Simulation summary

When Nb3S4Se4Ti [P3m1, no. 156] is calculated with r2SCAN+D3(BJ), the spin polarisation in the vicinity of the Fermi level is -37.10 %, the shear modulus (VRH average) is 25.62 GPa, the VRH Young's modulus is 65.26 GPa, the C11 is 162.9 GPa, the C12 is 53.83 GPa and the C13 is 9.71 GPa.
We ran MACE-MPA-0 (machine-learned potential) on Ca4MgSe5 [R-3m] and found that its cell volume per atom is 25.4 Å³ per atom.
When Sr2PtCoSi2 [P-4m2] (-0.8% biaxial strain in the (001) plane) is calculated with OFR2, the density of states within about 0.2 eV of the Fermi energy is 0.408 states/eV per atom, the elastic strain energy is 1.212 meV/atom and the average in-plane stress (tensile positive) is -1.046 GPa.
When Li2MgI4 [P-1] is calculated with DFT-PBEsol, the CBM effective mass is 0.37 m_e.